Compound, Space group, Method, Magnetic moment [μB/atom]
Na2HgAuBr6, P1, r²SCAN+rVV10, 0.00
tetragonal KSrOsO4, I4mm, r²SCAN, 0.00
NpAsS, P21/m, r²SCAN, 1.32
monoclinic LiPaCl5, C2/c, r²SCAN+rVV10, 0.00
cubic Rb2MgVF6, Fm-3m, r²SCAN+U, 0.30
monoclinic CrFe3Rh6, P2_1/m, r²SCAN, 0.99
VMnRuAl, P4mm, r²SCAN, 0.47
YFeIrGe2, I-4m2, r²SCAN, 0.00
cubic Ca3Co4Ge4, I-43m, r²SCAN, 0.00
tetragonal ScMgRu4Ga2, P4/mmm, r²SCAN, 0.23
monoclinic CsAmPS4, P2_1/m, r²SCAN+rVV10, 1.00
orthorhombic FrEuSiS4, P2_12_12_1, r²SCAN+rVV10, 0.86